Simulation summary

Calculations on the reaction O-H* + Ru(EtCp)2 → O-Ru(EtCp)* + EtCpH (Ru(EtCp)2 = bis(ethylcyclopentadienyl)ruthenium) at a full inhibitor layer of (dimethylamino)dimethyl(3,3,3-trifluoropropyl)silane (bound by SiMe2(C2H4CF3)(NMe2) + H* → SiC5H10F3* + C2H7N; 0.7 per nm²) on methylated a-SiO₂ (SiOCH model) with 2.8 Si-CH₃ and 1.4 OH per nm² (at a gas pressure of 10 Pa, in a 1.45 nm² simulation cell) with transition-state theory on r2SCAN+rVV10 (remark: not checked against measurements; an unconfirmed saddle; includes a rearrangement of the surface; one patch of a glass that a learned potential made; the slab may have a lower form; with estimated vibrations) yield an activation energy for reaction out of the adsorbed state from the Arrhenius equation at 250 °C of 2.44 eV, a log10 of the first-order pre-exponential factor for reaction of the adsorbed species in s⁻¹ at 250 °C of 13.2, a log10 of the forward rate constant from the adsorbed state (s⁻¹) at 250 °C of -10.3, a log10 of the rate constant of the reverse reaction in s⁻¹ at 250 °C of 6.9 and a log10 of the reaction probability per impingement at T = 250 °C of -23.6. With transition-state theory on r2SCAN+rVV10, we obtain for the reaction RuCpEt(CO)2 → RuC9H10O2* (in which the surface's Si-N bond parts; RuCpEt(CO)2 = dicarbonyl(cyclopentadienyl)(ethyl)ruthenium) at a full inhibitor layer of acetic acid (bound by AcOH + NH2* → C2H3O2* + NH3; 4.3 per nm²) on amorphous Si₃N₄ with surface densities of 4.3 NH₂ and 4.3 NH per nm² (at a gas pressure of 10 Pa, in a 1.16 nm² simulation cell) (remark: not checked against measurements; its edge-sharing tetrahedra may be unusually reactive; one patch of a glass that a learned potential made; the slab has a lower form; with estimated vibrations) an activation energy for reaction out of the adsorbed state from the Arrhenius equation at 250 °C of 1.67 eV, a log10 of the first-order pre-exponential factor for reaction of the adsorbed species in s⁻¹ at 250 °C of 10.3, a log10 of the forward rate constant from the adsorbed state (s⁻¹) at 250 °C of -5.8, a log10 of the rate constant of the reverse reaction in s⁻¹ at 250 °C of -1.1 and a base-10 logarithm of the per-site forward rate in s⁻¹ at 250 °C, assuming no reverse reaction of -12.6. With transition-state theory on rev-vdW-DF2//r2SCAN+rVV10, we obtain for the reaction Ru(EtCp)(NC4H4) → C11H12NRu* + H* (by C-H scission; Ru(EtCp)(NC4H4) = (ethylcyclopentadienyl)(pyrrolyl)ruthenium) at a full inhibitor layer of butanethiol (bound by BuSH → C4H9S* + ½ H2; 5.7 per nm²) on bare Ru(0001) (1.57 nm² cell, gas at 10 Pa) (remark: not checked against measurements; from a constrained structure, not a true saddle; the inhibitors move aside, over an unknown barrier; with estimated vibrations) an activation energy for reaction out of the adsorbed state from the Arrhenius equation at 250 °C of 5.53 eV, a log10 of the forward rate constant from the adsorbed state (s⁻¹) at 250 °C of -40.7 and a log10 of the reaction probability per impingement at T = 250 °C of -55.5. Calculations on the reaction HfCl4 → HfCl3* + Cl* at a full inhibitor layer of pentanenitrile (bound by BuCN → C5H8N* + ½ H2; 2.7 per nm²) on clean (110) surface of tungsten (at a gas pressure of 10 Pa, in a 1.48 nm² simulation cell) with transition-state theory on r2SCAN+rVV10 (remark: not checked against measurements; from a constrained structure, not a true saddle; the top may be a constrained point on the way into the layer; with estimated vibrations) yield an activation energy for reaction out of the adsorbed state from the Arrhenius equation at 250 °C of 0.27 eV, a log10 of the first-order pre-exponential factor for reaction of the adsorbed species in s⁻¹ at 250 °C of 12.1, a log10 of the forward rate constant from the adsorbed state (s⁻¹) at 250 °C of 9.4, a log10 of the rate constant of the reverse reaction in s⁻¹ at 250 °C of 5.5 and a base-10 logarithm of the per-site forward rate in s⁻¹ at 250 °C, assuming no reverse reaction of 1.1. Calculations on the reaction HfCp(NMe2)3 → C11H22HfN3* + H* (by C-H scission; HfCp(NMe2)3 = (cyclopentadienyl)tris(dimethylamido)hafnium) at a full inhibitor layer of hexafluoroacetylacetone (enol) (bound by Hhfac → C5HO2F6* + ½ H2; 2.7 per nm²) on clean (111) surface of copper (at a gas pressure of 10 Pa, in a 1.48 nm² simulation cell) with transition-state theory on r2SCAN+rVV10 (remark: not checked against measurements; an unconfirmed saddle; the inhibitors move aside, over an unknown barrier; with estimated vibrations) yield an activation energy for reaction out of the adsorbed state from the Arrhenius equation at 250 °C of 1.12 eV, a log10 of the first-order pre-exponential factor for reaction of the adsorbed species in s⁻¹ at 250 °C of 12.7, a log10 of the forward rate constant from the adsorbed state (s⁻¹) at 250 °C of 2.0 and a log10 of the reaction probability per impingement at T = 250 °C of -11.7. With transition-state theory on rev-vdW-DF2//r2SCAN+rVV10, we obtain for the reaction O-H* + HfCl4 → O-HfCl3* + HCl at a full inhibitor layer of butanethiol (bound by BuSH + OH* → C4H9S* + H2O; 3.3 per nm²) on OH-terminated amorphous HfO₂ (6.7 OH nm⁻²) (at a gas pressure of 10 Pa, in a 1.19 nm² simulation cell) (remark: not checked against measurements; from a constrained structure, not a true saddle; one patch of a glass that a learned potential made; with estimated vibrations) an activation energy for reaction out of the adsorbed state from the Arrhenius equation at 250 °C of 0.69 eV, a log10 of the forward rate constant from the adsorbed state (s⁻¹) at 250 °C of 6.5 and a log10 of the reaction probability per impingement at T = 250 °C of -0.3. With transition-state theory on rev-vdW-DF2//r2SCAN+rVV10, we obtain for the reaction MoCl5 → MoCl4* + Cl* at a full inhibitor layer of ethanethiol (bound by EtSH → C2H5S* + ½ H2; 5.9 per nm²), less one molecule per cell, on bare Mo(110) (1.54 nm² cell, gas at 10 Pa) (remark: not checked against measurements; an unconfirmed saddle; the inhibitors move aside, over an unknown barrier; with estimated vibrations) an activation energy for reaction out of the adsorbed state from the Arrhenius equation at 400 °C of 0.16 eV, a log10 of the forward rate constant from the adsorbed state (s⁻¹) at 400 °C of 12.0, a log10 of the rate constant of the reverse reaction in s⁻¹ at 400 °C of 11.3 and a base-10 logarithm of the per-site forward rate in s⁻¹ at 400 °C, assuming no reverse reaction of 4.1. Calculations on the reaction O-H* + HfCl4 → O-HfCl3* + HCl on OH-terminated amorphous InGaZnO₄ (6.9 OH nm⁻²) (at a gas pressure of 10 Pa, in a 1.16 nm² simulation cell) with transition-state theory on ωB97M-V//r2SCAN+rVV10 (remark: r2SCAN+rVV10 missed its lab check on sticking probabilities; includes a rearrangement of the surface; one patch of a glass that a learned potential made; the adsorbed molecule has a nearly broken bond; the slab has a lower form) yield an activation energy for reaction out of the adsorbed state from the Arrhenius equation at 250 °C of 1.56 eV and a log10 of the forward rate constant from the adsorbed state (s⁻¹) at 250 °C of -2.3. With transition-state theory on rev-vdW-DF2//r2SCAN+rVV10, we obtain for the reaction [C2H5O]* + Mo(cht)(CO)3 → [C2H5O]Mo(cht)(CO)2* + CO (Mo(cht)(CO)3 = tricarbonyl(cycloheptatriene)molybdenum) at a full inhibitor layer of ethanol (bound by EtOH + OH* → C2H5O* + H2O; 5.4 per nm²), less one molecule per cell, on OH-terminated amorphous Al₂O₃ (7.2 OH nm⁻²) (at a gas pressure of 10 Pa, in a 1.11 nm² simulation cell) (remark: not checked against measurements; a spectator ligand has slipped on or left its metal; from a constrained structure, not a true saddle; one patch of a glass that a learned potential made; the slab has a lower form; with estimated vibrations) an activation energy for reaction out of the adsorbed state from the Arrhenius equation at 250 °C of 1.58 eV, a log10 of the forward rate constant from the adsorbed state (s⁻¹) at 250 °C of -2.1, a log10 of the rate constant of the reverse reaction in s⁻¹ at 250 °C of 9.7 and a log10 of the reaction probability per impingement at T = 250 °C of -13.7. With transition-state theory on optB88-vdW//r2SCAN+rVV10, we obtain for the reaction [C6H5N]H* + Hf(NMe2)4 → [C6H5N]Hf(NMe2)3* + HNMe2 (Hf(NMe2)4 = tetrakis(dimethylamido)hafnium) at a full inhibitor layer of aniline (bound by aniline → C6H6N* + ½ H2; 2.0 per nm²), less one molecule per cell, on clean (0001) surface of cobalt (at a gas pressure of 10 Pa, in a 1.47 nm² simulation cell) (remark: not checked against measurements; with estimated vibrations) an activation energy for reaction out of the adsorbed state from the Arrhenius equation at 250 °C of 0.57 eV, a log10 of the forward rate constant from the adsorbed state (s⁻¹) at 250 °C of 4.4, a log10 of the rate constant of the reverse reaction in s⁻¹ at 250 °C of 4.2, an Arrhenius desorption energy E_des of the gaseous product, T = 250 °C of 0.50 eV, a decadic logarithm of the rate constant for release of the gaseous product from the surface in s⁻¹ at 250 °C of 12.0 and a log10 of the reaction probability per impingement at T = 250 °C of -2.8. With transition-state theory on rev-vdW-DF2//r2SCAN+rVV10, we obtain for the reaction Ru(dmbd)(CO)3 → Ru(dmbd)(CO)2* + CO* (Ru(dmbd)(CO)3 = tricarbonyl(2,3-dimethylbutadiene)ruthenium) at a full inhibitor layer of aniline (bound by aniline → C6H6N* + ½ H2; 4.5 per nm²), less one molecule per cell, on clean (100) surface of TiN (at a gas pressure of 10 Pa, in a 1.78 nm² simulation cell) (remark: not checked against measurements; with estimated vibrations) an activation energy for reaction out of the adsorbed state from the Arrhenius equation at 250 °C of 1.25 eV, a log10 of the forward rate constant from the adsorbed state (s⁻¹) at 250 °C of 1.0 and a base-10 logarithm of the per-site forward rate in s⁻¹ at 250 °C, assuming no reverse reaction of -12.2.